| Crystal | Space group | System | Method | Remark | Result |
|---|---|---|---|---|---|
| Ta replacing one Mo atom in an isolated Janus MoSSe monolayer of 2H type | - | - | r²SCAN+rVV10 | not checked against measurements | ΔH$_f$ of the neutral defect from bcc Ta and bcc Mo -0.35 eV |
| clean (110) facet of W | - | reaction [C4H4N]* + Mo(CO)6 → [C4H4N]Mo(CO)5* + CO at a full inhibitor layer of pyrrole (bound by pyrrole → C4H4N* + ½ H2; 4.7 per nm²), less one molecule per cell,, lateral cell area 1.48 nm², under 10 Pa of gas | transition-state theory on optB88-vdW//r²SCAN+rVV10 | not checked against measurements; from a constrained structure, not a true saddle; the final products' energy is unknown; with estimated vibrations | log10 of the net rate per site in s⁻¹ at 150 °C, ignoring competing reactions -32.8; log10 of the net rate per site in s⁻¹ at 250 °C, ignoring competing reactions -27.0; log10 of the net rate per site in s⁻¹ at 350 °C, ignoring competing reactions -23.1 |
| YCo$_2$B$_2$ | I4/mmm | single-crystalline, specularity parameter p = 0, average over crystal orientations | r²SCAN + a Boltzmann size-effect model | not checked against measurements; its bulk resistivity comes from a calculation that missed its lab check | electrical resistivity as a 5 nm thin film at 295 K 27.8 μΩ cm; electrical resistivity as a 10 nm thin film at 295 K 20.4 μΩ cm; electrical resistivity as a 20 nm thin film at 295 K 16.5 μΩ cm; electrical resistivity as a 50 nm thin film at 295 K 14.2 μΩ cm |
| cubic Laves phase TiCr$_2$ | - | (110) single crystal, transport along [1-10], fully diffuse surface scattering (p = 0) | r²SCAN + a Boltzmann size-effect model | not checked against measurements; its bulk resistivity comes from a calculation that missed its lab check | electrical resistivity as a 5 nm thin film at 295 K 26.1 μΩ cm; electrical resistivity as a 10 nm thin film at 295 K 20.2 μΩ cm; electrical resistivity as a 20 nm thin film at 295 K 17.0 μΩ cm |
| electron-impact ion-pair formation from gas-phase FSO$_3$H giving HOSFO⁺ and O⁻ | - | parent molecule: fluorosulfonic acid | B2GP-PLYP-D3(BJ)//ωB97X-D3(BJ) | not checked against measurements | 0 K thermochemical threshold energy 14.07 eV |
| the gas-phase addition MoOCl3 + BH3 → MoH(BH2O)Cl3 | - | - | transition-state theory with Eckart tunneling on ωB97M-V//ωB97X-D3(BJ) | not checked against measurements; part of the path wasn't followed, so the barrier may be higher; overstated, as the saddle lies below the reactants; may be far slower at low pressure | log10 P$_{rxn}$ (per collision, T = 100 °C, high-pressure limit) -2.4; log10 P$_{rxn}$ (per collision, T = 200 °C, high-pressure limit) -2.9; log10 P$_{rxn}$ (per collision, T = 300 °C, high-pressure limit) -3.2; log10 P$_{rxn}$ (per collision, T = 400 °C, high-pressure limit) -3.4 |
| wurtzite AlN with Sc on 8.33% of the cation sites | - | (0001) film at -3% biaxial strain, one quasi-random Al44Sc4N48 cell, uniform polarization reversal through the layered hexagonal structure | HSE06 on r²SCAN+rVV10 geometries | - | computed band gap E$_g$ (at the transition state) 3.98 eV |
| amorphous InGaZnO$_4$ generated with a cooling rate of 3 K/ps | - | O atom (of a hydroxyl; neighbours Ga at 1.94 Å (which has 6 O), Ga at 2.07 Å (5 O), Zn at 2.50 Å (5 O); H at 0.972 Å; 0.97 Å from the defect) at interstitial H (charge -1; as a hydroxyl; nearest metals Ga at 2.4 Å, Ga at 2.5 Å, Zn at 2.5 Å, Ga at 2.6 Å and In at 2.7 Å) | LAK on r²SCAN geometries | such values missed their lab check; a learned potential made the glass; metals trap two of the electrons, and in HSE06 such forms are almost never as stable as charge +1; includes a lasting rearrangement of the glass | ¹⁷O quadrupolar coupling constant C_Q -6.54 MHz; EFG asymmetry parameter η 0.52 |
| gaseous MoO(OMe) | - | name: methoxooxomolybdenum | ωB97M-V without VV10//ωB97X-D3(BJ) | not checked against measurements | orientationally averaged static electronic polarizability 10.3 Å^3 |
| the aqueous cleavage of the Si-O bond of Si(CH3)3-OSiH3 (a cluster model of a low-k organosilicate) by water | - | 3 further explicit waters, in pure water, direct path with no adduct | PBE0-D3(BJ)/SMD//B3LYP-D4 | this method missed its lab check | ΔG of the reactant complex vs. separated reactants (25 °C) 20.0 kJ mol⁻¹; transition-state free energy relative to infinitely separated reactants at 25 °C (new Si–O bond forms as old Si–O bond breaks, with 4 H transfers) 147.3 kJ mol⁻¹; relative Gibbs energy of the post-reaction complex (25 °C, separated reactants as zero) 26.8 kJ mol⁻¹ |
| NH$_2$-terminated α-cristobalite SiO$_2$(101) (4.9 NH$_2$/nm²) | - | band of the N-H stretch of NH bonded to Hf and Si (one mode per cell) at the reacting site after the step N-H* + HfCl4 → N-HfCl3* + HCl, in-plane cell area of 1.6 nm² | PBEsol | such values missed their lab check in r2SCAN+rVV10; one of several forms of this termination; the product may have lower forms | vibrational frequency in the harmonic approximation 3325 cm-1 |
| gaseous AlI⁺ | - | doublet, cation of: aluminium monoiodide | ωB97X-D3(BJ) | - | Al–I distance 2.377 angstrom |
| reaction TaF$_3$Cl$_2$(g) + e⁻ → TaF$_2$Cl$_2$(g) + F⁻(g) | - | - | PBE0-D3(BJ)//ωB97X-D3(BJ) | not checked against measurements | 0 K thermochemical threshold energy 2.37 eV |
| amorphous multicomponent oxide with In, Ga and Zn cations in a mole ratio of 1:2:1 | - | Ga atom (neighbours O at 1.83, 1.85 and 1.89 Å; H at 1.61 Å; nearest metal Ga at 2.98 Å; 1.61 Å from the defect) at an O vacancy holding one H (charge +1; as H on metal; the missing O was bonded to 1 In, 2 Ga and 1 Zn; nearest metals Ga at 1.8 Å, In at 2.0 Å, Ga at 2.5 Å, Zn at 2.6 Å and Ga at 3.7 Å) | HSE06 ΔSCF on r²SCAN geometries | not checked against measurements; a learned potential made the glass; without the cell's charged background, about 0.2 eV higher per unit of positive charge | XPS chemical shift ΔE$_b$ of the Ga 2p level relative to its mean in the defect-free film -0.10 eV |
| single gas-phase pair of neutral F and Pt atoms | - | lowest-energy electronic state found | scalar-relativistic r²SCAN | - | HOMO level at 0.25 Å separation -4.19 eV; HOMO level at 0.3 Å separation -6.47 eV; HOMO level at 0.35 Å separation -6.24 eV; HOMO level at 0.4 Å separation -6.07 eV; HOMO level at 0.45 Å separation -5.91 eV; HOMO level at 0.5 Å separation -5.59 eV |
| polar orthorhombic ZrO$_2$ containing Ge on 6.25% of cation sites and uncompensated V_O on 1.56% of O sites | - | stress-free, Zr$_{30}$Ge$_2$O$_{63}$ SQS supercell, one configuration | r²SCAN+rVV10 | - | cell volume normalised by the number of cation sites 33.94 Å^3; average anion off-centering along the polar direction, relative to the fluorite sites 0.243 angstrom |